Relaxed structures from a DFT study of interstitial Au in Al4Sb3As (P-43m)

They can include metastable forms and reference structures, such as a clean host or a free molecule. Learned potentials proposed many of the starting structures, and made any amorphous part.

A periodic cell (Al24As6AuSb18, charge +1), relaxed in HSE06:
49
Lattice="-6.0351 -6.0351 6.0351 -6.0351 6.0351 6.0351 -6.0351 0 -12.0703" pbc="T T T"
Al -7.505 -1.472 -10.596
Al -7.522 1.442 -7.492
Sb -9.093 -2.997 -6.179
As -6.053 0.037 -6.017
Sb -9.065 3.003 -6.037
Al -10.689 -4.638 -4.604
Al -7.469 -1.41 -4.592
Al -10.621 1.453 -4.572
Al -4.576 1.445 -4.549
Au -8.454 -3.655 -3.607
Sb -12.098 -3.038 -3.021
Sb -9.065 -0.002 -3.007
Sb -3.019 -0.011 -2.999
Sb -12.078 3.006 -3.005
Sb -6.031 3.004 -3.001
Al -10.622 -1.485 -1.451
Al -13.508 1.4 -1.474
Al -7.498 1.453 -1.449
Al -4.572 -1.358 -1.338
Al -10.715 4.538 -1.344
Sb -9.05 -3.036 0.024
As -12.076 -0.019 0.009
As -6.077 0.032 0.046
Sb -9.055 3.005 0.017
Al -13.497 -1.505 1.429
Al -10.588 1.399 1.442
Al -7.493 -1.464 1.473
Al -4.597 1.462 1.474
Al -7.496 4.565 1.476
Sb -6.045 -3.027 3.036
Sb -9.054 -0.025 3.042
Sb -3.042 -0.012 3.024
Sb -6.048 3.011 3.038
Sb -15.127 -0.183 3.06
Sb -11.914 3.043 3.055
Al -7.497 -4.589 4.595
Al -10.621 -1.47 4.6
Al -4.694 -1.362 4.581
Al -7.516 1.465 4.592
Al -4.597 4.568 4.595
Al -13.489 1.404 4.655
Sb -9.064 -3.035 6.043
As -6.07 5.996 6.028
As -12.053 -0.035 6.074
As -6.087 0.035 6.076
Sb -9.072 3.016 6.058
Al -7.513 -1.467 7.489
Al -10.619 1.448 7.512
Sb -9.069 -0.028 9.061

A periodic cell (Al24As6AuSb18, net moment 1 μB), relaxed in HSE06 with forces of up to 0.12 eV/Å left:
49
Lattice="-6.0351 -6.0351 6.0351 -6.0351 6.0351 6.0351 -6.0351 0 -12.0703" pbc="T T T"
Al -7.496 1.413 -7.477
Sb -9.054 -3.034 -6.084
Sb -9.049 3.002 -6.05
As -6.027 -0.005 -6.04
Al -10.638 -4.629 -4.603
Al -7.475 -1.463 -4.582
Al -4.593 1.419 -4.571
Al -10.636 1.465 -4.599
Au -9.035 -3.095 -3.046
Sb -12.127 -3.043 -3.034
Sb -3.015 -0.025 -3.013
Sb -9.045 0.053 -3.021
Sb -12.084 3.003 -3.012
Sb -6.022 3.005 -3.015
Al -10.6 -1.488 -1.472
Al -13.502 1.412 -1.45
Al -4.568 -1.455 -1.42
Al -7.468 1.464 -1.427
Al -10.634 4.549 -1.429
As -12.058 -0.018 -0.006
As -6.029 -0.007 0.007
Sb -9.056 3.002 0.021
Sb -9.041 -3.036 0.058
Al -13.489 -1.486 1.419
Al -10.611 1.408 1.442
Al -7.459 -1.445 1.471
Al -4.581 1.431 1.458
Al -7.482 4.555 1.47
Sb -6.039 -3.05 3.025
Sb -15.082 -0.089 3.013
Sb -9.052 -0.023 3.029
Sb -3.023 -0.029 3.017
Sb -12.017 2.995 3.028
Sb -6.038 2.983 3.023
Al -7.485 -4.621 4.591
Al -10.606 -1.48 4.599
Al -4.613 -1.451 4.581
Al -13.506 1.41 4.607
Al -7.493 1.434 4.591
Al -4.588 4.553 4.573
Sb -9.048 -3.05 6.037
As -6.043 -0.005 6.04
Sb -9.063 2.983 6.049
As -6.049 5.98 6.02
As -12.059 -0.052 6.056
Al -7.507 -1.447 7.466
Al -10.629 1.415 7.494
Al -7.5 4.554 7.483
Sb -9.058 -0.019 9.06

A periodic cell (Al24As6AuSb18, charge -1), relaxed in HSE06:
49
Lattice="-6.0351 -6.0351 6.0351 -6.0351 6.0351 6.0351 -6.0351 0 -12.0703" pbc="T T T"
Al -7.462 1.394 -7.52
Sb -9.052 -2.879 -6.04
As -6.003 0.007 -6.041
Sb -9.048 2.882 -6.038
Al -10.596 -4.59 -4.597
Al -7.476 -1.371 -4.58
Al -10.634 1.393 -4.562
Al -4.574 1.454 -4.589
Sb -12.068 -3.009 -3.019
Sb -6.046 -3.01 -3.042
Sb -9.046 0.001 -2.971
Sb -3.023 -0.018 -3.044
Sb -12.065 3.028 -3.029
Sb -6.046 3.006 -3.03
Al -4.596 -1.45 -1.469
Al -13.535 1.454 -1.455
Al -10.601 -1.468 -1.436
Al -16.603 -1.426 -1.44
Al -7.472 1.456 -1.431
Al -10.621 4.557 -1.413
Sb -9.033 -3.01 0.023
Au -15.071 0.012 -0.001
As -11.982 0.005 0.009
As -6.037 -0.011 0.001
As -0.087 0.007 -0.02
Sb -9.025 3.014 0.024
Al -13.558 -1.441 1.443
Al -4.598 1.454 1.431
Al -7.475 -1.45 1.47
Al -10.58 1.453 1.471
Al -7.457 4.568 1.456
Sb -6.023 -3.013 3.035
Sb -9.049 -0.012 3.042
Sb -3.016 0 2.962
Sb -6.013 3.011 3.033
Sb -15.097 0.006 3.139
Al -7.527 -4.582 4.558
Al -10.642 -1.465 4.58
Al -4.59 -1.371 4.571
Al -13.497 1.475 4.616
Al -7.493 1.46 4.585
Sb -9.078 -3.024 6.011
As -12.071 -0.003 6.033
As -6.063 0.01 6.031
Sb -9.07 3.027 6.008
Al -7.475 -1.477 7.44
Al -10.64 1.473 7.447
Al -7.497 4.57 7.461
Sb -9.035 0.01 8.922

A periodic cell (Al24As6AuSb18, net moment 1 μB), relaxed in HSE06 with forces of up to 0.14 eV/Å left:
49
Lattice="-6.0351 -6.0351 6.0351 -6.0351 6.0351 6.0351 -6.0351 0 -12.0703" pbc="T T T"
Al -7.497 1.422 -7.483
Sb -9.056 -3.033 -6.091
As -6.021 0.008 -6.047
Sb -9.051 3.003 -6.049
Al -10.646 -4.635 -4.609
Al -7.467 -1.454 -4.592
Al -4.589 1.426 -4.569
Al -10.633 1.466 -4.593
Au -8.993 -3.138 -3.079
Sb -12.125 -3.043 -3.037
Sb -15.095 -0.021 -3.007
Sb -3.018 -0.02 -3.008
Sb -9.042 0.051 -3.025
Sb -12.085 3.003 -3.01
Sb -6.021 3.006 -3.014
Al -10.586 -1.502 -1.485
Al -4.572 -1.446 -1.416
Al -13.502 1.41 -1.45
Al -7.474 1.465 -1.432
Al -10.637 4.548 -1.425
As -12.056 -0.022 -0.008
As -6.037 -0.004 0.011
Sb -9.057 3.001 0.022
Sb -9.036 -3.041 0.058
Al -13.489 -1.486 1.421
Al -10.614 1.407 1.442
Al -7.468 -1.449 1.473
Al -4.587 1.435 1.46
Al -7.487 4.555 1.476
Sb -6.042 -3.042 3.03
Sb -15.083 -0.098 3.017
Sb -9.054 -0.022 3.033
Sb -3.029 -0.022 3.019
Sb -12.009 2.998 3.032
Sb -6.044 2.984 3.028
Al -7.489 -4.617 4.591
Al -10.608 -1.48 4.601
Al -4.616 -1.445 4.582
Al -13.494 1.401 4.617
Al -7.5 1.436 4.596
Al -4.594 4.553 4.575
Sb -9.05 -3.048 6.04
As -6.046 -0.002 6.043
As -6.061 5.975 6.017
As -12.051 -0.057 6.07
Sb -9.07 2.989 6.054
Al -7.508 -1.448 7.471
Al -10.628 1.42 7.504
Al -7.506 4.555 7.49

A periodic cell (Al24As6AuSb18, charge +3, net moment 2 μB), relaxed in HSE06:
49
Lattice="-6.0351 -6.0351 6.0351 -6.0351 6.0351 6.0351 -6.0351 0 -12.0703" pbc="T T T"
Sb -9.046 -0.007 -9.04
Al -7.516 1.425 -7.44
Sb -9.085 -3.035 -6.055
As -6.019 0.013 -6.05
Sb -9.069 3.02 -6.017
Al -10.717 -4.645 -4.643
Al -7.438 -1.411 -4.626
Al -4.609 1.427 -4.572
Al -10.678 1.451 -4.62
Sb -12.118 -3.031 -3.015
Au -9.055 -3.024 -3.011
Sb -15.086 -0.006 -2.996
Sb -9.053 0.028 -3.015
Sb -3.018 -0.008 -3.039
Sb -12.078 3.022 -3.016
Al -13.497 1.429 -1.46
Al -10.666 -1.411 -1.401
Al -4.566 -1.398 -1.412
Al -7.426 1.452 -1.41
Al -10.649 4.572 -1.426
Sb -9.019 -3.037 0.023
As -12.085 0.014 0.02
As -6.002 0.021 0.019
Sb -9.034 3.02 -0.014
Al -13.489 -1.464 1.433
Al -10.584 1.425 1.414
Al -7.467 4.585 1.45
Al -1.475 -1.465 1.451
Al -7.425 -1.398 1.462
Al -4.568 1.465 1.471
Sb -12.058 -3.014 3.02
Sb -6.033 -3.038 3.02
Sb -15.086 -0.008 3.019
Sb -9.054 -0.009 3.01
Sb -12.018 3.009 3.014
Sb -6.034 3.011 3.019
Al -7.503 -4.586 4.576
Al -10.589 -1.465 4.588
Al -4.643 -1.396 4.577
Al -13.419 1.392 4.646
Al -7.498 1.466 4.569
Al -4.596 4.585 4.587
Sb -9.033 -3.031 6.048
As -6.067 0.021 6.02
Sb -9.069 3.006 6.026
As -6.09 5.992 6.002
As -12.011 -0.041 6.069
Al -7.499 -1.4 7.454
Al -10.599 1.452 7.499

A periodic cell (Al24As6AuSb18, charge +4, net moment 1 μB), relaxed in HSE06:
49
Lattice="-6.0351 -6.0351 6.0351 -6.0351 6.0351 6.0351 -6.0351 0 -12.0703" pbc="T T T"
Sb -9.053 -0.02 -9.026
Al -7.544 1.425 -7.43
As -6.027 0.018 -6.063
Sb -9.113 -3.051 -6.006
Sb -9.083 3.024 -6.001
Al -10.784 -4.655 -4.634
Al -7.396 -1.408 -4.613
Al -10.696 1.447 -4.617
Al -4.618 1.43 -4.601
Sb -3.013 0.005 -3.062
Sb -12.161 -3.035 -3.008
Au -9.052 -3.023 -3.013
Sb -15.094 0.008 -2.974
Sb -9.055 0.007 -3.013
Sb -12.081 3.025 -3.005
Al -10.708 -1.409 -1.412
Al -4.548 -1.381 -1.421
Al -13.488 1.433 -1.432
Al -7.407 1.445 -1.411
Al -10.65 4.584 -1.422
Sb -8.992 -3.053 -0.026
As -12.078 0.018 0.032
As -5.982 0.024 0.01
Sb -9.023 3.023 -0.03
Al -13.487 -1.453 1.43
Al -10.556 1.424 1.403
Al -7.458 4.584 1.442
Al -1.481 -1.468 1.451
Al -7.396 -1.38 1.45
Al -4.569 1.463 1.475
Sb -12.055 -3.015 3.01
Sb -6.032 -3.05 3.02
Sb -15.089 0.028 3.017
Sb -9.047 -0.021 2.998
Sb -11.974 3.006 3.006
Sb -6.033 3.007 3.018
Al -7.507 -4.589 4.575
Al -10.581 -1.47 4.587
Al -4.671 -1.378 4.592
Al -13.353 1.384 4.635
Al -7.497 1.465 4.565
Al -4.604 4.586 4.592
As -6.087 0.026 6.03
Sb -9.073 3.001 6.019
As -6.111 5.978 5.996
Sb -9.029 -3.037 6.054
As -11.99 -0.056 6.073
Al -7.517 -1.383 7.466
Al -10.594 1.448 7.498

A periodic cell (Al24As6AuSb18, charge +2, net moment 1 μB), relaxed in DD-RSH-CAM:
49
Lattice="-6.0351 -6.0351 6.0351 -6.0351 6.0351 6.0351 -6.0351 0 -12.0703" pbc="T T T"
Sb -9.063 -0.02 -9.038
Al -7.539 1.428 -7.457
As -6.031 0.014 -6.06
Sb -9.087 -3.033 -6.034
Sb -9.074 3.023 -6.02
Al -10.728 -4.629 -4.601
Al -7.414 -1.426 -4.598
Al -4.605 1.428 -4.593
Al -10.667 1.453 -4.608
Sb -12.167 -3.02 -3.006
Au -9.045 -3.028 -3.015
Sb -15.1 0.01 -2.991
Sb -9.052 0.031 -3.015
Sb -3.004 0.009 -3.041
Sb -12.076 3.019 -3.006
Al -10.688 -1.425 -1.432
Al -4.544 -1.41 -1.43
Al -13.498 1.429 -1.44
Al -7.434 1.452 -1.422
Al -10.636 4.569 -1.423
Sb -9.017 -3.032 0.001
As -12.074 0.014 0.03
As -5.995 0.017 0.002
Sb -9.031 3.02 -0.012
Al -13.501 -1.466 1.429
Al -7.42 -1.406 1.444
Al -10.564 1.427 1.425
Al -4.575 1.462 1.471
Al -7.472 4.576 1.451
Sb -12.06 -3.019 3.009
Sb -6.033 -3.032 3.02
Sb -15.089 -0.02 3.018
Sb -9.04 -0.02 3.006
Sb -11.968 3.017 3.011
Sb -6.034 3.018 3.02
Al -7.497 -4.579 4.581
Al -10.599 -1.464 4.583
Al -4.645 -1.404 4.597
Al -13.41 1.405 4.606
Al -7.492 1.461 4.568
Al -4.595 4.578 4.586
Sb -9.049 -3.025 6.043
As -6.073 0.017 6.038
Sb -9.053 3.009 6.032
As -6.08 6.003 6.013
As -12.024 -0.035 6.059
Al -7.522 -1.411 7.472
Al -10.605 1.455 7.493
Al -7.502 4.571 7.49

A periodic cell (Al24As6AuSb18, charge +1), relaxed in DD-RSH-CAM:
49
Lattice="-6.0351 -6.0351 6.0351 -6.0351 6.0351 6.0351 -6.0351 0 -12.0703" pbc="T T T"
Al -7.505 -1.473 -10.596
Al -7.52 1.443 -7.493
Sb -9.096 -2.995 -6.178
As -6.049 0.041 -6.021
Sb -9.065 3.003 -6.037
Al -10.691 -4.643 -4.609
Al -7.463 -1.408 -4.598
Al -4.575 1.446 -4.551
Al -10.621 1.452 -4.572
Au -8.468 -3.641 -3.593
Sb -12.095 -3.039 -3.023
Sb -9.063 -0.006 -3.008
Sb -3.019 -0.011 -3
Sb -12.079 3.004 -3.005
Sb -6.031 3.004 -3.002
Al -13.51 1.401 -1.472
Al -10.624 -1.484 -1.449
Al -7.498 1.451 -1.45
Al -4.571 -1.358 -1.337
Al -10.715 4.536 -1.344
Sb -9.048 -3.037 0.02
As -12.077 -0.018 0.011
As -6.078 0.032 0.046
Sb -9.055 3.003 0.017
Al -13.498 -1.503 1.43
Al -10.59 1.399 1.443
Al -7.493 -1.464 1.471
Al -4.597 1.461 1.473
Al -7.496 4.564 1.476
Sb -6.045 -3.027 3.035
Sb -9.054 -0.026 3.041
Sb -3.041 -0.011 3.023
Sb -6.048 3.01 3.038
Sb -15.129 -0.182 3.062
Sb -11.914 3.045 3.058
Al -7.497 -4.589 4.594
Al -10.621 -1.47 4.601
Al -4.695 -1.361 4.58
Al -7.515 1.463 4.592
Al -4.598 4.568 4.595
Al -13.483 1.399 4.657
Sb -9.063 -3.035 6.044
As -6.074 5.993 6.025
As -12.05 -0.037 6.078
As -6.087 0.035 6.076
Sb -9.072 3.015 6.057
Al -7.511 -1.466 7.488
Al -10.619 1.447 7.513
Sb -9.068 -0.029 9.062

A periodic cell (Al24As6AuSb18, net moment 1 μB), relaxed in DD-RSH-CAM:
49
Lattice="-6.0351 -6.0351 6.0351 -6.0351 6.0351 6.0351 -6.0351 0 -12.0703" pbc="T T T"
Al -7.494 1.418 -7.481
Sb -9.057 -3.033 -6.088
As -6.019 0.004 -6.049
Sb -9.051 3 -6.05
Al -10.646 -4.637 -4.612
Al -7.465 -1.457 -4.594
Al -4.589 1.423 -4.574
Al -10.634 1.459 -4.597
Au -9.038 -3.092 -3.042
Sb -12.124 -3.04 -3.032
Sb -9.046 0.046 -3.019
Sb -3.014 -0.022 -3.014
Sb -12.083 3.001 -3.014
Sb -6.02 3.002 -3.015
Al -10.617 -1.474 -1.454
Al -13.508 1.417 -1.453
Al -4.567 -1.449 -1.421
Al -7.468 1.459 -1.431
Al -10.635 4.543 -1.427
As -12.073 -0.006 0.009
As -6.03 -0.007 0.007
Sb -9.052 2.998 0.02
Sb -9.041 -3.036 0.055
Al -13.496 -1.49 1.428
Al -10.611 1.414 1.448
Al -7.462 -1.449 1.468
Al -4.58 1.432 1.456
Al -7.48 4.554 1.471
Sb -6.038 -3.046 3.024
Sb -15.086 -0.092 3.018
Sb -9.05 -0.024 3.028
Sb -3.022 -0.025 3.015
Sb -12.013 2.999 3.033
Sb -6.038 2.981 3.023
Al -7.485 -4.621 4.586
Al -10.604 -1.482 4.597
Al -4.611 -1.449 4.576
Al -13.495 1.401 4.614
Al -7.494 1.433 4.591
Al -4.591 4.551 4.571
Sb -9.044 -3.05 6.035
As -6.042 -0.007 6.037
Sb -9.066 2.985 6.049
As -6.058 5.973 6.013
As -12.049 -0.06 6.064
Al -7.503 -1.448 7.465
Al -10.626 1.415 7.497
Al -7.502 4.552 7.483
Sb -9.057 -0.023 9.059

A periodic cell (Al24As6AuSb18, charge -1), relaxed in DD-RSH-CAM:
49
Lattice="-6.0351 -6.0351 6.0351 -6.0351 6.0351 6.0351 -6.0351 0 -12.0703" pbc="T T T"
Al -7.461 1.393 -7.519
Sb -9.052 -2.879 -6.04
As -6.003 0.007 -6.041
Sb -9.048 2.882 -6.038
Al -10.597 -4.591 -4.598
Al -7.476 -1.371 -4.581
Al -10.634 1.392 -4.563
Al -4.574 1.453 -4.59
Sb -12.068 -3.009 -3.019
Sb -6.046 -3.01 -3.042
Sb -9.046 0.001 -2.971
Sb -3.023 -0.018 -3.044
Sb -12.065 3.028 -3.029
Sb -6.046 3.006 -3.03
Al -4.596 -1.45 -1.468
Al -13.534 1.453 -1.454
Al -10.602 -1.467 -1.435
Al -16.604 -1.425 -1.44
Al -7.471 1.455 -1.43
Al -10.622 4.558 -1.412
Sb -9.033 -3.01 0.023
Au -15.071 0.012 -0.001
As -11.982 0.005 0.009
As -6.037 -0.011 0.001
As -0.087 0.007 -0.02
Sb -9.025 3.014 0.024
Al -13.557 -1.44 1.442
Al -4.599 1.454 1.431
Al -7.475 -1.449 1.469
Al -10.581 1.452 1.47
Al -7.456 4.569 1.456
Sb -6.023 -3.013 3.035
Sb -9.049 -0.012 3.042
Sb -3.016 0 2.962
Sb -6.013 3.011 3.033
Sb -15.097 0.006 3.139
Al -7.526 -4.583 4.558
Al -10.643 -1.464 4.581
Al -4.591 -1.37 4.572
Al -13.496 1.474 4.617
Al -7.492 1.459 4.585
Sb -9.078 -3.024 6.011
As -12.071 -0.003 6.033
As -6.063 0.01 6.031
Sb -9.07 3.026 6.008
Al -7.474 -1.477 7.439
Al -10.641 1.472 7.446
Al -7.496 4.57 7.46
Sb -9.035 0.01 8.922

A periodic cell (Al24As6AuSb18, net moment 1 μB), relaxed in DD-RSH-CAM with forces of up to 0.17 eV/Å left:
49
Lattice="-6.0351 -6.0351 6.0351 -6.0351 6.0351 6.0351 -6.0351 0 -12.0703" pbc="T T T"
Al -7.496 1.423 -7.483
Sb -9.057 -3.032 -6.091
As -6.018 0.011 -6.05
Sb -9.051 3.002 -6.049
Al -10.649 -4.639 -4.613
Al -7.462 -1.451 -4.597
Al -4.589 1.428 -4.571
Al -10.633 1.464 -4.594
Au -8.995 -3.135 -3.076
Sb -12.123 -3.042 -3.038
Sb -15.094 -0.021 -3.006
Sb -9.042 0.048 -3.025
Sb -3.018 -0.02 -3.009
Sb -12.084 3.003 -3.01
Sb -6.022 3.006 -3.013
Al -10.593 -1.496 -1.478
Al -4.572 -1.445 -1.415
Al -13.503 1.412 -1.449
Al -7.473 1.463 -1.431
Al -10.638 4.548 -1.425
As -12.06 -0.017 -0.004
As -6.037 -0.004 0.011
Sb -9.056 3.001 0.021
Sb -9.035 -3.04 0.056
Al -13.489 -1.487 1.42
Al -10.614 1.408 1.443
Al -7.467 -1.447 1.473
Al -4.588 1.433 1.46
Al -7.486 4.554 1.477
Sb -6.043 -3.043 3.03
Sb -15.083 -0.097 3.017
Sb -9.055 -0.023 3.032
Sb -3.027 -0.022 3.019
Sb -12.009 2.999 3.032
Sb -6.044 2.982 3.028
Al -7.489 -4.619 4.591
Al -10.607 -1.481 4.602
Al -4.617 -1.443 4.582
Al -13.49 1.397 4.621
Al -7.5 1.435 4.597
Al -4.595 4.552 4.574
Sb -9.049 -3.049 6.041
As -6.046 -0.002 6.043
As -6.063 5.971 6.014
As -12.049 -0.061 6.072
Sb -9.071 2.988 6.054
Al -7.507 -1.447 7.47
Al -10.628 1.418 7.505
Al -7.506 4.555 7.489

A periodic cell (Al24As6AuSb18, charge +3, net moment 2 μB), relaxed in DD-RSH-CAM:
49
Lattice="-6.0351 -6.0351 6.0351 -6.0351 6.0351 6.0351 -6.0351 0 -12.0703" pbc="T T T"
Sb -9.048 -0.007 -9.04
Al -7.515 1.425 -7.442
Sb -9.084 -3.035 -6.06
As -6.018 0.015 -6.051
Sb -9.071 3.018 -6.018
Al -10.718 -4.644 -4.643
Al -7.436 -1.41 -4.627
Al -4.608 1.428 -4.573
Al -10.679 1.451 -4.618
Sb -12.124 -3.031 -3.015
Au -9.055 -3.024 -3.011
Sb -15.087 -0.006 -2.997
Sb -9.054 0.033 -3.015
Sb -3.018 -0.008 -3.038
Sb -12.079 3.022 -3.015
Al -13.498 1.429 -1.459
Al -10.669 -1.409 -1.4
Al -4.568 -1.398 -1.412
Al -7.425 1.451 -1.412
Al -10.649 4.574 -1.426
Sb -9.02 -3.037 0.028
As -12.086 0.016 0.02
As -6.003 0.019 0.018
Sb -9.033 3.018 -0.013
Al -13.488 -1.462 1.432
Al -10.585 1.425 1.415
Al -7.465 4.589 1.448
Al -1.473 -1.463 1.452
Al -7.426 -1.399 1.461
Al -4.57 1.462 1.468
Sb -12.057 -3.014 3.02
Sb -6.033 -3.038 3.02
Sb -15.086 -0.013 3.018
Sb -9.052 -0.009 3.01
Sb -12.012 3.009 3.014
Sb -6.034 3.009 3.018
Al -7.501 -4.587 4.576
Al -10.59 -1.463 4.587
Al -4.642 -1.397 4.578
Al -13.418 1.393 4.646
Al -7.497 1.463 4.572
Al -4.598 4.589 4.588
Sb -9.034 -3.032 6.046
As -6.066 0.019 6.021
Sb -9.068 3.005 6.027
As -6.091 5.992 6.003
As -12.009 -0.041 6.069
Al -7.498 -1.4 7.454
Al -10.601 1.451 7.498

A periodic cell (Al24As6AuSb18, charge +4, net moment 1 μB), relaxed in DD-RSH-CAM:
49
Lattice="-6.0351 -6.0351 6.0351 -6.0351 6.0351 6.0351 -6.0351 0 -12.0703" pbc="T T T"
Sb -9.054 -0.02 -9.027
Al -7.541 1.426 -7.432
As -6.026 0.019 -6.064
Sb -9.112 -3.052 -6.014
Sb -9.083 3.022 -6.003
Al -10.78 -4.656 -4.633
Al -7.398 -1.404 -4.613
Al -10.694 1.447 -4.616
Al -4.617 1.431 -4.603
Sb -3.013 0.005 -3.059
Sb -12.163 -3.036 -3.007
Au -9.052 -3.022 -3.013
Sb -15.094 0.008 -2.975
Sb -9.055 0.017 -3.013
Sb -12.081 3.023 -3.005
Al -10.706 -1.405 -1.411
Al -4.551 -1.382 -1.423
Al -13.488 1.433 -1.431
Al -7.408 1.445 -1.413
Al -10.65 4.585 -1.423
Sb -8.993 -3.054 -0.018
As -12.079 0.019 0.033
As -5.984 0.023 0.009
Sb -9.023 3.02 -0.028
Al -13.487 -1.451 1.43
Al -7.398 -1.381 1.449
Al -10.559 1.424 1.404
Al -7.458 4.588 1.44
Al -1.478 -1.466 1.451
Al -4.571 1.46 1.471
Sb -12.055 -3.017 3.01
Sb -6.032 -3.05 3.02
Sb -15.089 0.017 3.017
Sb -9.046 -0.021 2.999
Sb -11.972 3.005 3.006
Sb -6.033 3.005 3.018
Al -7.504 -4.591 4.575
Al -10.584 -1.468 4.587
Al -4.669 -1.379 4.593
Al -13.357 1.383 4.634
Al -7.495 1.462 4.569
Al -4.605 4.59 4.594
As -6.085 0.025 6.032
Sb -9.074 2.999 6.02
As -6.11 5.979 5.996
Sb -9.03 -3.038 6.053
As -11.991 -0.055 6.072
Al -7.514 -1.383 7.467
Al -10.598 1.446 7.498
